Computed values

* Ir8V3NbSc4Sb8 (space group P-4): DFT-r2SCAN shear modulus 69 GPa, Young's modulus 182 GPa